Si dangling bond (backed by one Ge, one O and one Si) with added OH near the interface of HfO2/SiO2 on Si0.5Ge0.5(001) strained to Si, 0.4 Å into the Si0.5Ge0.5 from interface 4, the lower (001) face of Si0.5Ge0.5 against SiO2 by HSE06 (remark: one site in one model; the site was built around H, so may be tight; a lower structure may be missing; not checked against measurements) => passivation reaction energy (negative = exothermic) with O2 and H2 molecules as reservoirs, EF at mid-gap of Si0.5Ge0.5 -4.78 eV, ΔE_pass for H2O → 1/2 H2 passivation (exothermic < 0), EF at midgap of Si0.5Ge0.5 -2.17 eV
an O dangling bond (backed by one Si) with added OH near the interface of SiO2 on the polar faces of 4H-SiC, 3.3 Å into the amorphous SiO2 from interface 1, the Si face, (0001), of 4H-SiC against SiO2 by HSE06 (remark: one site in one model; the site was built around H, so may be tight; a lower structure may be missing; not checked against measurements) => passivation reaction energy (negative if exothermic) exchanging atoms with O2 molecules and H2 molecules (Fermi level at mid-gap of 4H-SiC) -1.21 eV, H2O-based passivation reaction energy with 1/2 H2 by-product (negative if exothermic), Fermi energy at mid-gap of 4H-SiC 1.40 eV